Computed values

Crystal & Space group & Case & Functional & Remark & Result \\
\hline
NbU$_{2}$ & P6/mmm, hexagonal & - & WC & - & mean density of states in a window of roughly ±0.2 eV centred on E$_{F}$ 1.611 states/eV per atom; average Fermi velocity 2.257 10⁵ m/s \\
ZnSnPbSe$_{3}$ & I4mm, tetragonal & pressurized to 3 GPa & HSE & doubtful: the average over energy may be far from the value at the Fermi level itself, and can even change the other way & mean density of states in a window of roughly ±0.2 eV centred on E$_{F}$ 0.067 states/eV per atom \\
MnNiSb2 & P-3m1 & - & SCAN & not the ground state & mean density of states in a window of roughly ±0.2 eV centred on E$_{F}$ 0.590 states/eV per atom; average Fermi velocity 5.054 10⁵ m/s; spin polarisation of the electronic states near the Fermi level -33.72 %; maximum local spin moment 3.908 μ_B \\
CeCoSi & P4/nmm & - & r²SCAN+rVV10 & - & mean density of states in a window of roughly ±0.2 eV centred on E$_{F}$ 1.012 states/eV per atom; spin polarisation of the electronic states near the Fermi level 80.37 %; maximum local spin moment 0.673 μ_B \\
Ni$_{3}$B$_{2}$ & Immm, orthorhombic & -1% [001] uniaxial strain & r²SCAN & - & mean density of states in a window of roughly ±0.2 eV centred on E$_{F}$ 0.381 states/eV per atom; strain energy 0.625 meV atom⁻¹; stress along the uniaxial loading direction (positive for tension) -2.071 GPa \\
Ni$_{2}$Ir$_{2}$Ge$_{3}$Si & Pm, monoclinic & - & DFT-LDA & - & mean density of states in a window of roughly ±0.2 eV centred on E$_{F}$ 0.269 states/eV per atom \\
bcc chromium metal & - & +1% equibiaxial strain in (001), other strain components zero & vdW-DF & - & mean density of states in a window of roughly ±0.2 eV centred on E$_{F}$ 0.706 states/eV per atom; average Fermi velocity 5.309 10⁵ m/s \\
Y$_{4}$P$_{3}$ & R-3m, rhombohedral & pressurized to 4 GPa & GGA-PBEsol & - & mean density of states in a window of roughly ±0.2 eV centred on E$_{F}$ 0.285 states/eV per atom \\